We ran HSE06 on the (11-20) surface of Ag2PdSn (P-6m2) (7.5 Å film) and found that its work function is 4.41 eV.

We ran PBEsol on the (100) face of tetragonal CaPtZnAl2 (I4mm) (12.4 Å thick film) and found that its work function is 3.97 eV.

When the (110) face of tetragonal TiAu2Al (P4/mmm) (4.3 Å thick film) is calculated with r2SCAN, the work function is 4.43 eV.

We ran PBEsol on the (311) surface of W (Pm-3n) (5.9 Å film) and found that its work function is 4.50 eV. As measured, W (bcc, Im-3m) has a work function of 4.5 eV (single crystal, (311) face, probe-hole field emission microscopy).